Calculated properties

Pb2AcNaSeS3 (space group Immm) / PBEsol / mh* (harmonic average over directions) 0.147 m_0 / shear modulus (VRH average) 26.24 GPa / Hill-averaged Young's modulus 67.42 GPa / highest zone-center phonon frequency of the computed cell 219.7 cm^-1 / mixing energy relative to NaAcPb2S4 and NaAcPb2Se4 in the I4/mmm structure 12.62 meV atom⁻¹ / Poisson's ratio (Voigt–Reuss–Hill average) 0.285
AlCd2NaS4 (space group I-42m) / r2SCAN+rVV10+SOC / mh* (harmonic average over directions) 0.801 m_0
PbB2SiO6 (space group R-3) / r2SCAN / mh* (harmonic average over directions) 1.478 m_0
HgPbS2 (space group Cm) / PBEsol+U / mh* (harmonic average over directions) 0.469 m_0